Computed values

Eu₃SbBr₃ (Pm3̄m, #221)
functional: r2SCAN+rVV10
magnitude of the spin contribution to the europium magnetic moment in the presence of SOC: 6.86 μB
net spin moment with SOC: 20.94 μB per formula unit

YFeIrO₆ (P3̄1c, #163)
functional: r2SCAN+U
magnitude of the spin contribution to the iron magnetic moment in the presence of SOC: 3.99 μB
magnitude of the spin contribution to the iridium magnetic moment in the presence of SOC: 0.93 μB
net spin moment with SOC: 2.18 μB per formula unit